First-principles data

CuGa3P2Se2 (P-4m2, No. 115)
functional: WC
lowest optical-branch frequency at the BZ center (negative for an imaginary mode): 53.03 cm-1

BiInNa2 (Cmcm, No. 63)
functional: DFT-HSE06
E_form: -0.22 eV/atom